DFT results

Crystal	Space group	Theory	Modulus of elasticity in shear [GPa]	Elastic modulus [GPa]
LiCo(PO4)(OH)	P-1	r2SCAN+U	81	197